DFT results

Compound	System	Functional	Remark	Mean QTAIM charge of the cations in cation plane 7 from the surface at the positive end of the polarization [e]	Mean QTAIM charge of the cations in cation plane 8 from the surface at the positive end of the polarization [e]
a free-standing (011) film of 8 cation layers cut from polar orthorhombic (Pca21) HfO2	polar axis c, at +3% biaxial strain, bare, faces named by its polarization as cut	r2SCAN+rVV10	not checked against measurements; the film left that phase as it relaxed, and what it became depends on the search	2.63	2.61
polar o-phase (Pca21) Hf0.5Zr0.5O2 (011) film with 8 layers of metal ions and vacuum on both sides	polar c axis, layer-by-layer Hf/Zr ordering, 1 adsorbed NH3 per face per 37 Å² surface unit cell	r2SCAN+rVV10	not checked against measurements; it may have no barrier to the lower form; only metastable	2.66	2.63